DFT results

Crystal & System & Theory & Remark & Result \\
\hline
low-density amorphous InGaZnO4 (5.53 g/cm³) & In atom (bonded to 5 O; 3.96 Å from the defect) at an O vacancy holding two H (charge +2; as one H on metal and a hydroxyl; the missing O was bonded to 2 In and 2 Zn; nearest metals In at 1.9 Å, In at 2.1 Å, Zn at 2.4 Å, Zn at 3.1 Å and Ga at 3.6 Å) & r²SCAN & not checked against measurements; a learned potential made the glass; without the cell's charged background, about 0.2 eV higher per unit of positive charge; with the core hole its sign may differ & initial-state In 1s binding-energy shift (relative to its element's mean in the defect-free film) 0.82 eV; initial-state In 1s binding-energy shift (relative to the same atom without the defect) 0.04 eV \\
amorphous SiO2 with 4.1 OH per nm² & reaction O-H* + Ru(EtCp)2 → O-Ru(EtCp)* + EtCpH (Ru(EtCp)2 = bis(ethylcyclopentadienyl)ruthenium) at a full inhibitor layer of acetylacetone (enol) (bound by Hacac → C5H7O2* + H*; 0.7 per nm²), 1.45 nm² cell, gas at 10 Pa & transition-state theory on ωB97M-V//r2SCAN+rVV10 & not checked against measurements; one patch of a glass that a learned potential made; the product can fall back, so it assumes a further step that takes 1 s; the slab has a lower form; with estimated vibrations & log10 of the net rate per site in s⁻¹, ignoring competing reactions (150 °C) -17.9; log10 of the net rate per site in s⁻¹, ignoring competing reactions (250 °C) -16.5; log10 of the net rate per site in s⁻¹, ignoring competing reactions (350 °C) -14.2 \\